## Ba3Cr4Sb(PO4)8 [P1]
r²SCAN+U results
ΔH$_f$: -2.57 eV per atom

## tetragonal Sr$_3$Nb$_2$O$_7$ [I4/mmm]
HSE06 results
ΔH$_f$: -2.86 eV per atom

## rhombohedral Mg$_{16}$Sn$_{15}$GeO$_{48}$ [R3]
r²SCANh results
ΔH$_f$: -2.31 eV per atom

## rhombohedral TaNb$_2$VSe$_8$ [R3m]
r²SCAN+rVV10 results
ΔH$_f$: -0.94 eV per atom

## monoclinic Ca$_8$Ta$_{11}$AsO$_{38}$ [P2]
r²SCANh results
ΔH$_f$: -3.09 eV per atom

## triclinic Ir$_7$VN$_{16}$ [P1]
r²SCANh results
ΔH$_f$: 0.23 eV per atom

## tetragonal Sr$_2$Zn$_5$Si$_3$ [P4mm]
r²SCAN results
ΔH$_f$: -0.36 eV per atom

## monoclinic CsBi$_5$Te$_8$ [C2/m]
r²SCAN+rVV10 results
ΔH$_f$: -0.39 eV per atom

## tetragonal Cd$_5$TeS$_4$ [I-4]
r²SCAN+rVV10 results
ΔH$_f$: -0.72 eV per atom

## orthorhombic HgTa$_2$O$_6$ [Pbcn]
r²SCAN+rVV10 results
ΔH$_f$: -2.52 eV per atom

## tetragonal Hf$_5$CoSb$_2$ [I4/mcm]
r²SCAN results
ΔH$_f$: -0.48 eV per atom

## orthorhombic Ba$_5$Nb$_2$O$_{10}$ [Cmc2$_1$]
HSE06 results
ΔH$_f$: -2.91 eV per atom

## Mn3Co4Si [I4/mmm]
r²SCAN results
ΔH$_f$: -0.30 eV per atom

## monoclinic Zn$_{15}$PdO$_{16}$ [Cm]
r²SCANh results
ΔH$_f$: -1.54 eV per atom

## rhombohedral KCaAsO$_4$ [R-3]
r²SCAN+rVV10 results
ΔH$_f$: -2.29 eV per atom

## tetragonal Sc$_3$Ru$_2$Zn [P4/mmm]
r²SCAN results
ΔH$_f$: -0.57 eV per atom